Simulation summary

NbB/3C-SiC (110); r2SCAN with HSE06 band edges (remark: this method failed its lab check); n-type Schottky barrier 0.47 eV; p-type Schottky barrier 1.75 eV
La0.9Hf0.1O1.13N0.28/4H-SiC heterojunction; r2SCAN with hybrid band edges (remark: a learned potential made the glass; this method failed a lab check: barrier for electrons); ΔE_c (barrier for electrons) 0.167 eV
W2B/6H-SiC (0001); r2SCAN with HSE06 band edges (remark: this method failed its lab check); n-type Schottky barrier 1.01 eV; p-type Schottky barrier 1.90 eV
TiRe/SiGe (110); r2SCAN with HSE06 band edges (remark: this method failed its lab check); n-type Schottky barrier 0.58 eV; p-type Schottky barrier 0.45 eV
hexagonal Ti2InN (0001)/tetragonal TeO2 (100) interface; r2SCAN+rVV10 with HSE06 band edges (remark: this method failed a lab check: a barrier's change between two metals on one substrate); n-type Schottky barrier 1.71 eV; p-type Schottky barrier 2.41 eV
Zr2Cu/Si (001); r2SCAN with HSE06 band edges (remark: this method failed its lab check); n-type Schottky barrier 0.31 eV; p-type Schottky barrier 0.81 eV
V3Si/Si (110), with Te segregated at the interface; r2SCAN with HSE06 band edges (remark: this method failed its lab check); n-type Schottky barrier 0.15 eV; p-type Schottky barrier 0.97 eV
MoSi2 on AlGaAs2(110); r2SCAN with HSE06 band edges (remark: this method failed a lab check: a barrier's change between two contacts on one III–V crystal; this method failed a lab check: a barrier's change between two nitrides or other such compounds on Si or Ge); n-type Schottky barrier 0.93 eV; p-type Schottky barrier 0.81 eV
I4/mmm MoSi2(101) on Ia-3 Y2O3(110); r2SCAN+rVV10 with HSE06 band edges (remark: this method failed a lab check: a barrier's change between two metals on one substrate); n-type Schottky barrier 1.80 eV; p-type Schottky barrier 3.88 eV
1L MoSSe (S side down) on a TiTe2 electrode; r2SCAN+rVV10 with HSE06 band edges (remark: this method failed a lab check: a barrier's change between two contacts, against spectra); n-type Schottky barrier 0.631 eV; p-type Schottky barrier 1.316 eV
NaCl-type InTe (100)/orthorhombic Si2CN4 (100) interface; r2SCAN+rVV10 with HSE06 band edges (remark: this method failed a lab check: a barrier's change between two metals on one substrate); n-type Schottky barrier 3.40 eV; p-type Schottky barrier 2.37 eV
Pt5Ga3/AlGaN2 (0001); r2SCAN with HSE06 band edges (remark: this method failed its lab check); n-type Schottky barrier 1.96 eV; p-type Schottky barrier 2.22 eV